{"formula": "Ta2NbN3", "sg": "P-62m", "case": "uniaxial [0001] strain of +2%", "xc": "DFT-PBE", "calculated band gap [eV]": 0.00}
{"formula": "Heusler YAu2In", "xc": "WC", "calculated band gap [eV]": 0.00}